DFT results

## Mo/o-Hf$_{0.5}$Zr$_{0.5}$O$_2$/Mo stack in short circuit ((001)-oriented Pca2_1 film, (110)-oriented metal), 8 cation planes thick, ordered alloy, bcc Mo strained to fit the film, abrupt single-domain model, polarization counted from cubic fluorite, with La in place of all the outermost cations and 1/2 O removed for each outermost cation at its top interface, polarized away from the top interface, planes counted from the interface that the polarization points away from
r2SCAN+rVV10 results
remark: not checked against measurements
layer-resolved density of states at E$_F$ for cation layer 7: 0.0072 per eV per cation
layer-resolved density of states at E$_F$ for cation layer 8: 0.16 per eV per cation